Calculated properties

crystal & system & theory & remark & quadrupole coupling C_Q of ¹⁷O [MHz] \\
\hline
amorphous mixed oxide of indium, gallium and zinc in the atomic proportions 2:1:1 & O atom (bonded to 1 In and 4 Zn at 2.00 to 2.42 Å), defect-free, quenched sample 4 & r2SCAN with semicore states & such values missed their lab check; a learned potential made the glass & 1.73 \\